DFT results

Calculations on Pu2SOH2 in P-4m2 with SevenNet-l3i5 (machine-learned potential) (remark: without LO-TO splitting) yield a maximum zone-center phonon frequency (no LO-TO splitting) of 1027 cm-1.
With PBEsol+D3, we obtain for C5H5BrClN in Pca2_1 (at 1 GPa) (remark: doubtful) a hole eff. mass (directional harmonic avg.) of 3.915 m0.
With OFR2, we obtain for In2CuSb in Amm2 (remark: doubtful) a near-Fermi-level density of states (DOS, window half-width ≈ 0.2 eV) of 0.315 states/eV per atom.
Calculations on La3In2Ga in P-3m1 with r2SCAN yield a mean atomic volume of 30 Å3/atom.